Calculated properties

formula, symmetry, case, method, remark, result
(101) surface of α-cristobalite SiO2 with a single-silanol density of 4.9 nm⁻², -, "surface O atom (bonded to Si, and to Hf of the adsorbate; 0.3 Å below the adsorbate-free surface's top heavy atom) beside the adsorbed product of the step O-HfCl3* + H2 → O-HfHCl2* + HCl (earlier: HfCl4 binds at O-H and loses Cl as HCl), coverage = 0.61/nm2", PBEsol ΔSCF on r²SCAN+rVV10 geometries, "its lab check passed, but had no case like this; the product may have lower forms", O 1s XPS binding energy referred to the vacuum level of the surface before adsorption and calibrated to a single measured peak 537.28 eV; O 1s binding energy shift relative to the substrate peak -0.66 eV
InGaZnO4, P2/m, "Sn on Ga's site next to interstitial F, Ga and Zn ordered in rows, charge +1, spin 1/2, about Cs symmetry, nucleus: F with 2 Zn at 1.95 Å and 1 Sn at 2.07 Å, part of the defect, 2.29 Å from the atom with the most spin", HSE06, in a test radical the isotropic part was over 25% off the all-electron value, smallest-magnitude ¹⁹F HFC tensor principal component 58.3 MHz; intermediate-magnitude principal value of the ¹⁹F hyperfine tensor 58.8 MHz; ¹⁹F principal hyperfine coupling constant (largest in magnitude) 191 MHz; core contribution to the ¹⁹F Fermi-contact hyperfine coupling -27.5 MHz